crystal	system	theory	result
[Cu(C2H3O2)3(H2O)2]- in aqueous media	square pyramidal, doublet, ligand bound by 3 carboxyl O; ligand, in any protonation state: acetate	B3LYP-D4/C-PCM with no outer waters	length of the O–H bond to the most positive H atom 0.969 Å; ZPE 528.2 kJ/mol; CN of Cu 5
monocation [Ca(C6H5O2)(H2O)5]⁺ in water solution	pentagonal bipyramidal, singlet, ligand bound by 1 phenolic O and 1 phenolic OH, protonated at coordinated phenolic O; ligand, in any protonation state: catecholate	B3LYP-D4/C-PCM with no outer waters	length of the O–H bond to the most positive H atom 0.970 Å; ZPE 563.9 kJ/mol; CN of Ca 7
aqueous [Bi(C2H6NO)(C2H8NO)(H2O)4]³⁺	distorted pentagonal bipyramidal, singlet, ligand bound by 1 alcohol O, 1 alcohol OH and 1 amine N, protonated at amine N and coordinated alcohol O; ligand, in any protonation state: ethanolamine	B3LYP-D4/C-PCM with no outer waters	length of the O–H bond to the most positive H atom 0.972 Å; ZPE 787.8 kJ/mol; CN of Bi 7
[Fe(C6H4O2)(OH)(H2O)2]- in aqueous media	distorted trigonal bipyramidal, quintet, ligand bound by 2 phenolic O; ligand, in any protonation state: catecholate	B3LYP-D4/C-PCM with no outer waters	length of the O–H bond to the most positive H atom 0.971 Å; ZPE 381.0 kJ/mol; CN of Fe 5
aqueous [Cu(C4H5NO4)(H2O)2] complex	square pyramidal, doublet, ligand bound by 1 amine N and 2 carboxyl O; ligand, in any protonation state: L-aspartate	B3LYP-D4/C-PCM with no outer waters	length of the O–H bond to the most positive H atom 0.972 Å; ZPE 395.4 kJ/mol; CN of Cu 5
aqueous [VO(NH2OH)(H2O)4]²⁺	distorted octahedral, doublet, ligand bound by 1 O on N, protonated at amine N; ligand, in any protonation state: hydroxylamine	B3LYP-D4/C-PCM with no outer waters	length of the O–H bond to the most positive H atom 0.973 Å; ZPE 387.8 kJ/mol; CN of V 6
[Au(CH2N5)(OH)]- in aqueous media	linear, singlet, ligand bound by 1 ring N; ligand, in any protonation state: 5-aminotetrazolate	B3LYP-D4/C-PCM with no outer waters	length of the O–H bond to the most positive H atom 0.969 Å; ZPE 171.0 kJ/mol; CN of Au 2
aqueous [Ga(C6H12NO4)(H2O)2]²⁺	octahedral, singlet, ligand bound by 2 alcohol OH, 1 amine N and 1 carboxyl O, protonated at coordinated alcohol O ×2; ligand, in any protonation state: bicinate	B3LYP-D4/C-PCM with no outer waters	length of the O–H bond to the most positive H atom 0.974 Å; ZPE 648.1 kJ/mol; CN of Ga 6
aqueous [TiCl2(OH)3(H2O)]²⁻	distorted octahedral, doublet	B3LYP-D4/C-PCM with no outer waters	length of the O–H bond to the most positive H atom 0.975 Å; ZPE 166.3 kJ/mol; CN of Ti 6
[Sn(HPO4)(OH)3(H2O)2]- in aqueous media	octahedral, singlet, ligand bound by 1 phosphoryl O, protonated at phosphoryl O; ligand, in any protonation state: phosphate	B3LYP-D4/C-PCM with no outer waters	length of the O–H bond to the most positive H atom 0.972 Å; ZPE 304.8 kJ/mol; CN of Sn 6
aqueous [Cd(C6H5O7)(OH)(H2O)]²⁻	roughly trigonal bipyramidal, singlet, ligand bound by 1 alcohol OH and 2 carboxyl O, protonated at coordinated alcohol O; ligand, in any protonation state: citrate	B3LYP-D4/C-PCM with no outer waters	length of the O–H bond to the most positive H atom 0.970 Å; ZPE 401.8 kJ/mol; CN of Cd 5
[VOF3(OH)]²⁻(aq)	distorted trigonal bipyramidal, doublet	B3LYP-D4/C-PCM with no outer waters	length of the O–H bond to the most positive H atom 0.969 Å; ZPE 56.9 kJ/mol; CN of V 5